According to HSE06 + Boltzmann transport with a constant mean free path, BaAuSn3 (I4mm) (r2SCAN structure) (remark: the same calculation in r2SCAN missed its lab check; so anisotropic that a polycrystal's value can lie far from the mean) has a Hall carrier concentration n_H at 295 K (from the magnitude of the mean R_H) of 0.482 ×10²² cm⁻³ and a ratio of Hall mobility to mean free path (in nm) at 295 K of 4.99 cm²/Vs.
At the LAK + Boltzmann transport with a constant mean free path level, CaAuAl (Pnma) (r2SCAN structure, axes b < a < c) (remark: the same calculation in r2SCAN missed its lab check) shows a Hall carrier concentration n_H at 295 K (from the magnitude of the mean R_H) of 58.3 ×10²² cm⁻³ and a ratio of Hall mobility to mean free path (in nm) at 295 K of 0.0528 cm²/Vs.
According to r2SCAN + Boltzmann transport with a constant mean free path, CaPdCd (Pnma) (r2SCAN structure, axes b < a < c) (remark: this method missed its lab check) has a Hall carrier concentration n_H at 295 K (from the magnitude of the mean R_H) of 3.78 ×10²² cm⁻³ and a ratio of Hall mobility to mean free path (in nm) at 295 K of 1.06 cm²/Vs.
At the r2SCAN + Boltzmann transport with a constant mean free path level, YPdPb (P-62m) (r2SCAN structure) (remark: this method missed its lab check; so anisotropic that a polycrystal's value can lie far from the mean) shows a Hall carrier concentration n_H at 295 K (from the magnitude of the mean R_H) of 0.707 ×10²² cm⁻³ and a ratio of Hall mobility to mean free path (in nm) at 295 K of 3.35 cm²/Vs.
According to PBEsol + Boltzmann transport with a constant mean free path, Ca2Hg (Pnma) (r2SCAN structure, axes b < a < c) (remark: the same calculation in r2SCAN missed its lab check; so anisotropic that a polycrystal's value can lie far from the mean) has a Hall carrier concentration n_H at 295 K (from the magnitude of the mean R_H) of 0.762 ×10²² cm⁻³ and a ratio of Hall mobility to mean free path (in nm) at 295 K of 3.68 cm²/Vs.
According to HSE06 + Boltzmann transport with a constant mean free path, Mo3Ir (Pm-3n) (r2SCAN structure) (remark: the same calculation in r2SCAN missed its lab check; the lattice has imaginary phonons at 295 K in one or more functionals; the mean Hall coefficient's sign depends on the scattering that is assumed) has a Hall carrier concentration n_H at 295 K (from the magnitude of the mean R_H) of 24.5 ×10²² cm⁻³ and a ratio of Hall mobility to mean free path (in nm) at 295 K of 0.242 cm²/Vs.
At the LAK + Boltzmann transport with a constant mean free path level, Pd2B (Pnnm) (r2SCAN structure, axes c < a < b) (remark: the same calculation in r2SCAN missed its lab check; so anisotropic that a polycrystal's value can lie far from the mean) shows a Hall carrier concentration n_H at 295 K (from the magnitude of the mean R_H) of 7.49 ×10²² cm⁻³ and a ratio of Hall mobility to mean free path (in nm) at 295 K of 0.688 cm²/Vs.
According to HSE06 + Boltzmann transport with a constant mean free path, orthorhombic MoGe2 (r2SCAN structure, axes b < a < c) (remark: the same calculation in r2SCAN missed its lab check; its Fermi surface is small, so slight doping could change this greatly) has a Hall carrier concentration n_H at 295 K (from the magnitude of the mean R_H) of 0.535 ×10²² cm⁻³ and a ratio of Hall mobility to mean free path (in nm) at 295 K of 0.657 cm²/Vs.
At the r2SCAN + Boltzmann transport with a constant mean free path level, TiIrGe (Pnma) (r2SCAN structure, axes b < a < c) (remark: this method missed its lab check; the bands' parts of the mean Hall coefficient nearly cancel, so unequal scattering could change even its sign) shows a Hall carrier concentration n_H at 295 K (from the magnitude of the mean R_H) of 12.4 ×10²² cm⁻³ and a ratio of Hall mobility to mean free path (in nm) at 295 K of 0.296 cm²/Vs.
According to r2SCAN + spin-orbit coupling + Boltzmann transport with a constant mean free path, WAs2 (C2/m) (r2SCAN structure, axes b < c < a) (remark: the same calculation in r2SCAN missed its lab check; so anisotropic that a polycrystal's value can lie far from the mean) has a Hall carrier concentration n_H at 295 K (from the magnitude of the mean R_H) of 5.94 ×10²² cm⁻³ and a ratio of Hall mobility to mean free path (in nm) at 295 K of 0.401 cm²/Vs.
At the LAK + Boltzmann transport with a constant mean free path level, YB6 (Pm-3m) (r2SCAN structure) (remark: the same calculation in r2SCAN missed its lab check) shows a Hall carrier concentration n_H at 295 K (from the magnitude of the mean R_H) of 2.96 ×10²² cm⁻³ and a ratio of Hall mobility to mean free path (in nm) at 295 K of 1.36 cm²/Vs.
At the PBEsol + Boltzmann transport with a constant mean free path level, Ta3Sn (Pm-3n) (r2SCAN structure) (remark: the same calculation in r2SCAN missed its lab check) shows a Hall carrier concentration n_H at 295 K (from the magnitude of the mean R_H) of 2.09 ×10²² cm⁻³ and a ratio of Hall mobility to mean free path (in nm) at 295 K of 2.88 cm²/Vs.
According to LAK + Boltzmann transport with a constant mean free path, hexagonal close-packed Zn (r2SCAN structure) (remark: the same calculation in r2SCAN missed its lab check) has a Hall carrier concentration n_H at 295 K (from the magnitude of the mean R_H) of 3.93 ×10²² cm⁻³ and a ratio of Hall mobility to mean free path (in nm) at 295 K of 1.62 cm²/Vs.
According to r2SCAN + spin-orbit coupling + Boltzmann transport with a constant mean free path, YB12 (Fm-3m) (r2SCAN structure) (remark: the same calculation in r2SCAN missed its lab check) has a Hall carrier concentration n_H at 295 K (from the magnitude of the mean R_H) of 1.32 ×10²² cm⁻³ and a ratio of Hall mobility to mean free path (in nm) at 295 K of 2.55 cm²/Vs.
At the LAK + Boltzmann transport with a constant mean free path level, La4CoCd (F-43m) (r2SCAN structure) (remark: the same calculation in r2SCAN missed its lab check) shows a Hall carrier concentration n_H at 295 K (from the magnitude of the mean R_H) of 0.515 ×10²² cm⁻³ and a ratio of Hall mobility to mean free path (in nm) at 295 K of 2.63 cm²/Vs.
At the r2SCAN + Boltzmann transport with a constant mean free path level, Ca5Cu2Cd (I4/mcm) (r2SCAN structure) (remark: this method missed its lab check; the bands' parts of the mean Hall coefficient nearly cancel, so unequal scattering could change even its sign) shows a Hall carrier concentration n_H at 295 K (from the magnitude of the mean R_H) of 18.5 ×10²² cm⁻³ and a ratio of Hall mobility to mean free path (in nm) at 295 K of 0.161 cm²/Vs.